Relaxed structures from a DFT study of pyridine adsorbed on α-cristobalite SiO2(101) with 4.9 NH2 per nm²

They can include metastable forms and reference structures, such as a clean host or a free molecule. Learned potentials proposed many of the starting structures, and made any amorphous part.

A slab (C5H29N9O56Si32), relaxed in r2SCAN+rVV10 with the first 40 atoms held:
131
Lattice="12.8567 0 0 -2.0524 12.6918 0 0 0 30" pbc="T T F"
H 7.08 2.814 5
H 3.353 5.987 5
H -0.375 9.16 5
H 8.755 12.333 5
H 1.73 0.184 5.474
H 10.859 3.357 5.474
H 7.132 6.53 5.474
H 3.405 9.703 5.474
O 5.86 1.102 6.332
O 2.133 4.275 6.332
O 11.262 7.448 6.332
O 7.535 10.621 6.332
Si 6.589 2.542 6.355
Si 2.862 5.715 6.355
Si -0.866 8.888 6.355
Si 8.264 12.061 6.355
Si 2.254 0.294 6.843
O 9.267 0.518 6.773
Si 11.383 3.467 6.843
O 5.539 3.691 6.773
Si 7.656 6.64 6.843
O 1.812 6.864 6.773
Si 3.929 9.813 6.843
O 10.941 10.037 6.773
O 0 2.816 6.898
O 9.129 5.989 6.898
O 5.402 9.162 6.898
O 1.675 12.335 6.898
Si 5.232 0.017 7.345
O 2.383 1.84 7.29
Si 1.505 3.19 7.345
O 11.512 5.013 7.29
Si 10.634 6.363 7.345
O 7.785 8.186 7.29
Si 6.907 9.536 7.345
O 4.058 11.358 7.29
O 7.806 2.577 7.414
O 4.078 5.75 7.414
O 0.351 8.923 7.414
O 9.48 12.096 7.414
Si 9.104 1.719 7.851
O 10.408 2.673 7.865
Si 5.376 4.892 7.852
O 6.681 5.845 7.865
Si 1.649 8.065 7.852
O 2.954 9.018 7.865
Si 10.778 11.24 7.85
O -0.773 12.191 7.866
O 5.267 0.649 8.826
O 1.538 3.828 8.824
O 10.672 6.997 8.824
O 6.936 10.174 8.824
O 8.903 1.149 9.349
O 5.171 4.329 9.353
O 1.447 7.499 9.352
O 10.568 10.684 9.355
Si 4.663 0.418 10.299
O 0.167 2.159 10.315
Si 0.933 3.585 10.294
O 9.286 5.342 10.324
Si 10.065 6.758 10.294
O 5.564 8.517 10.326
Si 6.331 9.942 10.297
O 1.828 11.693 10.329
O 3.64 1.62 10.637
O -0.096 4.779 10.643
O 9.039 7.959 10.629
O 5.307 11.135 10.652
Si 9.46 1.319 10.859
Si 5.733 4.496 10.861
Si 2.007 7.668 10.861
Si -1.723 10.847 10.86
O 10.935 0.676 10.991
O 7.207 3.853 10.984
O 3.482 7.032 10.991
O -0.251 10.203 10.978
O 9.571 2.873 11.295
O 5.842 6.048 11.307
O 2.106 9.22 11.307
O -1.624 12.392 11.334
O 5.856 0.44 11.387
Si 12.453 1.093 11.394
O 2.128 3.61 11.382
Si 8.729 4.252 11.385
O 11.26 6.783 11.381
Si 5.005 7.433 11.391
O 7.538 9.961 11.376
Si 1.27 10.605 11.388
Si 3.436 2.744 11.793
Si -0.291 5.912 11.792
Si 8.838 9.079 11.783
Si 5.107 12.262 11.812
O 8.468 0.529 11.862
O 4.74 3.705 11.87
O 1.015 6.87 11.866
O 10.143 10.043 11.868
N -0.197 1.793 12.938
N 8.95 4.909 12.946
N 5.229 8.1 12.947
N 1.476 11.263 12.948
H -0.341 2.797 13.021
H 8.752 5.898 13.076
H 5.058 9.095 13.073
H 1.299 12.255 13.081
N 3.179 2.001 13.307
N -0.54 5.174 13.31
N 8.583 8.341 13.299
N 4.892 11.534 13.331
H 7.796 11.344 13.458
H 2.205 1.923 13.58
H 11.342 5.066 13.572
H 7.606 8.245 13.56
H 3.925 11.402 13.604
H 12.237 1.324 13.727
H 8.599 4.381 13.732
H 4.873 7.587 13.741
H 1.149 10.736 13.743
H 10.217 11.304 13.986
H 3.764 2.263 14.084
H 0.023 5.467 14.092
H 9.146 8.626 14.085
H 5.465 11.861 14.105
C 8.164 11.781 14.381
C 9.523 11.762 14.68
N 7.245 12.328 15.182
C 9.95 12.354 15.862
H -1.855 12.368 16.123
C 9.721 0.201 16.313
C 11.056 0.245 16.695
H 8.954 0.641 16.944
H 11.342 0.723 17.624

A slab (C5H29N9O56Si32), relaxed in r2SCAN+rVV10 with the first 40 atoms held:
131
Lattice="12.8567 0 0 -2.0524 12.6918 0 0 0 30" pbc="T T F"
H 7.08 2.814 5
H 3.353 5.987 5
H -0.375 9.16 5
H 8.755 12.333 5
H 1.73 0.184 5.474
H 10.859 3.357 5.474
H 7.132 6.53 5.474
H 3.405 9.703 5.474
O 5.86 1.102 6.332
O 2.133 4.275 6.332
O 11.262 7.448 6.332
O 7.535 10.621 6.332
Si 6.589 2.542 6.355
Si 2.862 5.715 6.355
Si -0.866 8.888 6.355
Si 8.264 12.061 6.355
Si 2.254 0.294 6.843
O 9.267 0.518 6.773
Si 11.383 3.467 6.843
O 5.539 3.691 6.773
Si 7.656 6.64 6.843
O 1.812 6.864 6.773
Si 3.929 9.813 6.843
O 10.941 10.037 6.773
O 0 2.816 6.898
O 9.129 5.989 6.898
O 5.402 9.162 6.898
O 1.675 12.335 6.898
Si 5.232 0.017 7.345
O 2.383 1.84 7.29
Si 1.505 3.19 7.345
O 11.512 5.013 7.29
Si 10.634 6.363 7.345
O 7.785 8.186 7.29
Si 6.907 9.536 7.345
O 4.058 11.358 7.29
O 7.806 2.577 7.414
O 4.078 5.75 7.414
O 0.351 8.923 7.414
O 9.48 12.096 7.414
Si 9.104 1.719 7.852
O 10.408 2.674 7.866
Si 5.375 4.892 7.852
O 6.681 5.845 7.865
Si 1.648 8.065 7.851
O 2.954 9.018 7.865
Si 10.778 11.239 7.851
O -0.773 12.19 7.865
O 5.266 0.648 8.827
O 1.537 3.832 8.821
O 10.669 6.997 8.825
O 6.944 10.17 8.825
O 8.909 1.155 9.355
O 5.168 4.327 9.351
O 1.44 7.502 9.352
O 10.57 10.679 9.354
Si 4.656 0.417 10.298
O 0.16 2.163 10.303
Si 0.931 3.587 10.291
O 9.286 5.338 10.323
Si 10.063 6.757 10.294
O 5.559 8.518 10.326
Si 6.334 9.937 10.295
O 1.827 11.69 10.331
O 3.636 1.62 10.637
O -0.099 4.781 10.643
O 9.032 7.954 10.632
O 5.314 11.139 10.635
Si 9.466 1.325 10.864
Si 5.728 4.495 10.86
Si 2.002 7.669 10.86
Si -1.724 10.843 10.862
O 10.94 0.692 11.009
O 7.202 3.852 10.982
O 3.477 7.028 10.979
O -0.252 10.198 10.985
O 9.559 2.874 11.319
O 5.839 6.047 11.303
O 2.108 9.219 11.309
O -1.622 12.39 11.321
O 5.852 0.437 11.386
Si 12.469 1.097 11.396
O 2.128 3.613 11.376
Si 8.72 4.258 11.39
O 11.256 6.782 11.383
Si 4.997 7.429 11.386
O 7.532 9.959 11.383
Si 1.268 10.603 11.396
Si 3.431 2.744 11.795
Si -0.293 5.912 11.795
Si 8.834 9.076 11.787
Si 5.104 12.261 11.792
O 8.469 0.522 11.865
O 4.737 3.705 11.869
O 1.012 6.872 11.865
O 10.139 10.037 11.863
N -0.128 1.795 12.927
N 8.93 4.929 12.946
N 5.211 8.092 12.946
H -0.302 2.791 13.039
N 1.477 11.268 12.953
H 8.744 5.922 13.063
H 4.997 9.079 13.066
H 1.29 12.261 13.072
N 3.182 1.998 13.306
N -0.54 5.175 13.312
N 8.572 8.341 13.302
N 4.851 11.524 13.306
H 8.157 11.649 13.279
H 2.209 1.887 13.571
H 11.345 5.066 13.581
H 7.597 8.257 13.572
H 3.885 11.441 13.601
H 12.416 1.297 13.747
H 8.561 4.417 13.735
H 4.855 7.568 13.732
H 1.108 10.758 13.743
H 3.754 2.267 14.09
H 0.029 5.462 14.092
H 9.156 8.579 14.087
H 5.478 11.682 14.078
C 8.544 12.098 14.186
H 9.049 0.889 14.348
H 10.272 10.823 14.284
C 9.953 0.481 14.786
C 9.729 11.638 14.752
N 10.284 12.167 15.847
C 10.513 1.037 15.929
C 11.698 0.5 16.417
H 10.05 1.879 16.429
H 12.164 0.915 17.306

A slab (C5H29N9O56Si32), relaxed in r2SCAN+rVV10 with the first 40 atoms held:
131
Lattice="12.8567 0 0 -2.0524 12.6918 0 0 0 30" pbc="T T F"
H 7.08 2.814 5
H 3.353 5.987 5
H -0.375 9.16 5
H 8.755 12.333 5
H 1.73 0.184 5.474
H 10.859 3.357 5.474
H 7.132 6.53 5.474
H 3.405 9.703 5.474
O 5.86 1.102 6.332
O 2.133 4.275 6.332
O 11.262 7.448 6.332
O 7.535 10.621 6.332
Si 6.589 2.542 6.355
Si 2.862 5.715 6.355
Si -0.866 8.888 6.355
Si 8.264 12.061 6.355
Si 2.254 0.294 6.843
O 9.267 0.518 6.773
Si 11.383 3.467 6.843
O 5.539 3.691 6.773
Si 7.656 6.64 6.843
O 1.812 6.864 6.773
Si 3.929 9.813 6.843
O 10.941 10.037 6.773
O 0 2.816 6.898
O 9.129 5.989 6.898
O 5.402 9.162 6.898
O 1.675 12.335 6.898
Si 5.232 0.017 7.345
O 2.383 1.84 7.29
Si 1.505 3.19 7.345
O 11.512 5.013 7.29
Si 10.634 6.363 7.345
O 7.785 8.186 7.29
Si 6.907 9.536 7.345
O 4.058 11.358 7.29
O 7.806 2.577 7.414
O 4.078 5.75 7.414
O 0.351 8.923 7.414
O 9.48 12.096 7.414
Si 9.104 1.719 7.851
O 10.408 2.673 7.865
Si 5.376 4.892 7.852
O 6.681 5.845 7.865
Si 1.649 8.065 7.852
O 2.954 9.018 7.865
Si 10.778 11.24 7.85
O -0.773 12.191 7.866
O 5.267 0.647 8.828
O 1.537 3.825 8.825
O 10.67 6.997 8.825
O 6.94 10.174 8.824
O 8.905 1.149 9.349
O 5.171 4.329 9.353
O 1.446 7.499 9.352
O 10.566 10.684 9.354
Si 4.661 0.42 10.301
O 0.158 2.164 10.32
Si 0.93 3.587 10.295
O 9.281 5.346 10.326
Si 10.062 6.761 10.294
O 5.557 8.525 10.326
Si 6.329 9.947 10.294
O 1.818 11.699 10.33
O 3.642 1.627 10.634
O -0.096 4.785 10.64
O 9.037 7.963 10.629
O 5.311 11.147 10.638
Si 9.457 1.321 10.86
Si 5.731 4.501 10.861
Si 2.005 7.671 10.861
Si -1.727 10.848 10.86
O 10.93 0.676 11
O 7.204 3.856 10.988
O 3.48 7.034 10.992
O -0.256 10.202 10.981
O 9.569 2.875 11.294
O 5.841 6.054 11.301
O 2.104 9.224 11.304
O -1.627 12.393 11.332
O 5.848 0.436 11.394
Si 12.449 1.094 11.398
O 2.123 3.61 11.384
Si 8.727 4.255 11.387
O 11.258 6.786 11.381
Si 5.002 7.438 11.39
O 7.534 9.965 11.376
Si 1.265 10.607 11.389
Si 3.435 2.748 11.793
Si -0.293 5.916 11.791
Si 8.834 9.083 11.785
Si 5.105 12.261 11.81
O 8.463 0.533 11.864
O 4.735 3.714 11.87
O 1.011 6.876 11.867
O 10.137 10.049 11.868
N -0.197 1.787 12.944
N 8.951 4.911 12.948
N 5.228 8.103 12.947
N 1.468 11.265 12.949
H -0.342 2.791 13.031
H 8.758 5.901 13.079
H 5.055 9.098 13.071
H 1.293 12.257 13.082
N 3.18 2.002 13.306
N -0.542 5.174 13.307
N 8.579 8.341 13.3
N 4.891 11.52 13.321
H 7.946 11.51 13.334
H 2.207 1.927 13.584
H 11.34 5.068 13.569
H 7.6 8.243 13.554
H 3.929 11.409 13.616
H 12.241 1.316 13.733
H 8.598 4.384 13.734
H 4.871 7.59 13.74
H 1.142 10.737 13.745
H 10.343 11.417 13.961
H 3.771 2.257 14.081
H 0.021 5.467 14.089
H 9.128 8.651 14.086
H 5.508 11.779 14.088
C 8.262 11.77 14.34
C 9.607 11.726 14.694
N 7.294 12.129 15.188
C 9.966 12.089 15.985
H -1.852 12.075 16.293
C 7.653 12.47 16.427
C 8.968 12.472 16.872
H 8.899 0.064 17.096
H 11.252 0.074 17.888

A slab (C5H29N9O56Si32), relaxed in r2SCAN+rVV10 with the first 40 atoms held:
131
Lattice="12.8567 0 0 -2.0524 12.6918 0 0 0 30" pbc="T T F"
H 7.08 2.814 5
H 3.353 5.987 5
H -0.375 9.16 5
H 8.755 12.333 5
H 1.73 0.184 5.474
H 10.859 3.357 5.474
H 7.132 6.53 5.474
H 3.405 9.703 5.474
O 5.86 1.102 6.332
O 2.133 4.275 6.332
O 11.262 7.448 6.332
O 7.535 10.621 6.332
Si 6.589 2.542 6.355
Si 2.862 5.715 6.355
Si -0.866 8.888 6.355
Si 8.264 12.061 6.355
Si 2.254 0.294 6.843
O 9.267 0.518 6.773
Si 11.383 3.467 6.843
O 5.539 3.691 6.773
Si 7.656 6.64 6.843
O 1.812 6.864 6.773
Si 3.929 9.813 6.843
O 10.941 10.037 6.773
O 0 2.816 6.898
O 9.129 5.989 6.898
O 5.402 9.162 6.898
O 1.675 12.335 6.898
Si 5.232 0.017 7.345
O 2.383 1.84 7.29
Si 1.505 3.19 7.345
O 11.512 5.013 7.29
Si 10.634 6.363 7.345
O 7.785 8.186 7.29
Si 6.907 9.536 7.345
O 4.058 11.358 7.29
O 7.806 2.577 7.414
O 4.078 5.75 7.414
O 0.351 8.923 7.414
O 9.48 12.096 7.414
Si 9.104 1.719 7.851
O 10.408 2.673 7.865
Si 5.376 4.892 7.852
O 6.681 5.845 7.865
Si 1.649 8.065 7.852
O 2.954 9.018 7.865
Si 10.777 11.24 7.851
O -0.773 12.19 7.866
O 5.267 0.65 8.826
O 1.54 3.829 8.823
O 10.671 6.998 8.824
O 6.938 10.175 8.824
O 8.902 1.149 9.349
O 5.17 4.33 9.353
O 1.446 7.5 9.352
O 10.566 10.685 9.356
Si 4.665 0.416 10.3
O 0.171 2.156 10.309
Si 0.935 3.583 10.293
O 9.289 5.34 10.325
Si 10.067 6.756 10.295
O 5.57 8.513 10.324
Si 6.334 9.94 10.296
O 1.832 11.69 10.328
O 3.64 1.616 10.64
O -0.096 4.774 10.646
O 9.041 7.956 10.635
O 5.306 11.129 10.652
Si 9.461 1.317 10.858
Si 5.734 4.495 10.861
Si 2.008 7.667 10.861
Si -1.723 10.848 10.861
O 10.937 0.676 10.986
O 7.208 3.853 10.981
O 3.485 7.033 10.987
O -0.251 10.204 10.976
O 9.571 2.869 11.298
O 5.842 6.046 11.31
O 2.105 9.218 11.311
O -1.623 12.392 11.336
O 5.859 0.438 11.386
Si 12.454 1.094 11.391
O 2.13 3.608 11.381
Si 8.73 4.25 11.386
O 11.264 6.782 11.379
Si 5.007 7.433 11.39
O 7.541 9.961 11.376
Si 1.27 10.604 11.388
Si 3.437 2.742 11.794
Si -0.289 5.91 11.793
Si 8.84 9.08 11.786
Si 5.109 12.259 11.812
O 8.471 0.524 11.861
O 4.742 3.702 11.869
O 1.019 6.866 11.866
O 10.145 10.043 11.87
N -0.198 1.798 12.932
N 8.95 4.907 12.947
N 5.23 8.102 12.946
N 1.474 11.264 12.948
H -0.342 2.803 13.013
H 8.75 5.895 13.078
H 5.059 9.098 13.069
H 1.297 12.256 13.08
N 3.179 2.002 13.309
N -0.54 5.175 13.312
N 8.583 8.346 13.304
N 4.893 11.53 13.331
H 7.799 11.302 13.491
H 2.205 1.927 13.584
H 11.343 5.067 13.574
H 7.606 8.249 13.564
H 3.926 11.399 13.603
H 12.233 1.332 13.721
H 8.6 4.377 13.732
H 4.87 7.592 13.739
H 1.145 10.737 13.743
H 10.22 11.303 14.025
H 3.766 2.264 14.085
H 0.024 5.468 14.093
H 9.145 8.632 14.089
H 5.465 11.865 14.103
C 8.162 11.781 14.395
C 9.52 11.784 14.698
N 7.237 12.355 15.169
C 9.939 12.43 15.854
H -1.867 12.463 16.118
C 9.706 0.28 16.276
C 11.039 0.35 16.659
H 8.934 0.741 16.884
H 11.319 0.869 17.567
